Computed values

| Compound | Symmetry | System | Method | Result |
|---|---|---|---|---|
| rhombohedral CaCrH₆ | No. 148 | - | LDA | net magnetic moment μ 0.3 μB per atom |
| Pb3SnHgS5 | R3m | - | r²SCAN | formation energy from the elements -0.5 eV/atom |
| C2Cl3N | P21/c | at 1.5 GPa | r²SCAN+D3(BJ)-ATM | volume per atom 19 Å^3/atom |
| half-Heusler ScNiSb | F-43m | - | GGA-PBEsol | G_VRH 73.87 GPa; VRH-averaged elastic modulus E 182.8 GPa; c11 219.8 GPa; c12 64.00 GPa; c44 71.29 GPa |
| tetragonal Co₈Pt | No. 139 | -0.5% uniaxial deformation along [110] | MACE-MPA-0 (machine-learned potential) | volume per atom 12 Å^3/atom |
| cubic Pt₇Al | No. 225 | +1% uniaxial deformation along [111] | GFN1-xTB (tight binding) | E_strained − E_unstrained 0.150 meV atom⁻¹; uniaxial stress (+ tensile, − compressive) 0.474 GPa |
| trigonal RbCrSe₂O₈ | No. 147 | up-up-down magnetic order | r²SCAN | net magnetic moment μ 0.1 μB per atom |
| rhombohedral LuBiC₃N₆ | No. 146 | - | HSE | calculated energy gap 3.9 eV |
| monoclinic ordered Ta₀.₅Nb₀.₅As₀.₅P₀.₅ | No. 8 | - | SevenNet-0 (machine-learned potential) | G_VRH 58.56 GPa; VRH-averaged elastic modulus E 157.2 GPa; Poisson's ratio from the Hill-averaged bulk and shear moduli 0.343; longitudinal sound velocity vl (polycrystalline) 5.129 km s⁻¹; polycrystalline transverse sound velocity 2.510 km s⁻¹; Debye temperature (elastic) 326.7 K |
| monoclinic AlB₃N₄ | No. 8 | - | r²SCAN+rVV10 | electron effective mass m* 0.68 m_e |
| orthorhombic ordered HgS₀.₂Te₀.₈ | No. 44 | - | TASK | calculated energy gap 0.0 eV |
| trigonal NiAu₂InBi | No. 156 | - | LDA | D(E) averaged from about 0.2 eV below to about 0.2 eV above EF 0.537 states/eV per atom |